Computed values

Crystal	Space group	Functional	Remark	Result
SrRhSn4	Cmcm	r2SCAN meta-GGA	-	G-modulus 20.6 GPa; Young modulus 55.9 GPa; ν 0.36; mass per unit volume 7.37 g/cm^3; incompressibility K 64.6 GPa; universal anisotropy 1.1
Au3Rb3Cl8	C2/c, #15	r2SCAN+rVV10	-	elastic constant C11 27.5 GPa; elastic constant C12 17.3 GPa; elastic constant C13 15.1 GPa; elastic constant C22 25.8 GPa; elastic constant C23 16.8 GPa; elastic constant C33 28.8 GPa
Ni2Y8S	C2/m, #12	r2SCAN meta-GGA	-	ħω_p 1.74 eV; v_F,rms 2.06 ×10⁵ m/s; product of resistivity and mean free path 36.6 ×10⁻¹⁶ Ω m²; smallest principal plasma frequency 1.13 eV; plasma frequency along the direction where it is highest 2.42 eV; product of resistivity and electron mean free path along the most favourable axis 20.5 ×10⁻¹⁶ Ω m²
InAu5Sr	I-4m2, #119	r2SCAN meta-GGA	-	ΔE_f -0.5 eV/atom
AlY3N2	P63/mmc, #194	r2SCAN meta-GGA	-	shortest Y–N bond length 2.39 Å; shortest Y–Al bond length 3.22 Å
CuRbI2Cl6	P-1, #2	r2SCAN+rVV10	-	shortest Cu–Cl bond length 2.17 Å; shortest I–Cl bond length 2.45 Å; shortest Rb–Cl bond length 3.24 Å
V5MnI12	C2/m, #12	r2SCAN+U+rVV10	-	shortest V–I bond length 2.86 Å; shortest Mn–I bond length 2.91 Å
AlF3	P4/mbm	r2SCAN shifted to the HSE06 gap	-	energy at which direct absorption first reaches 1 per micrometre 10.94 eV; calculated optical absorption onset relative to E_g 0.83 eV; energy at which direct absorption first reaches 10 per micrometre 11.26 eV; linear absorption coefficient (direct transitions, 589 nm) 0.00 per μm; ideal solar cell efficiency η (thickness L = 0.5 μm, direct absorption) 0.0 %
Ho4B6O15	C2/c	r2SCAN meta-GGA	4f levels left out	calculated minimum direct energy gap 6.29 eV
Ir6Ta5Mg	Immm, #71	r2SCAN meta-GGA	-	V/N 16 Å3/atom
ScCrRu2C	P4/mmm	r2SCAN meta-GGA	-	L* value 77; a* (CIELAB colour) 4; CIELAB yellow-blue coordinate b* -1; CIELAB chroma 4
Ir2LaGeAs	P4/nmm, #129	r2SCAN meta-GGA	-	elastic constant C11 256 GPa; elastic constant C12 105 GPa; elastic constant C13 123 GPa; elastic constant C33 248 GPa; elastic constant C44 71.8 GPa; elastic constant C66 65.2 GPa